{"formula": "C15 ZrCr₂", "xc": "vdW-DF-cx", "net magnetic moment [μB per atom]": 0.0}
{"formula": "Mn3B4", "sg": "Immm", "xc": "PBE+D3", "net magnetic moment [μB per atom]": 0.3}
{"formula": "BaMnF4", "sg": "Cmc21", "xc": "optB88-vdW", "remark": "in its own antiferromagnetic order", "net magnetic moment [μB per atom]": 0.0}
{"formula": "Sc2Co", "sg": "I4/mcm", "xc": "DFT-HSE06", "net magnetic moment [μB per atom]": 0.1}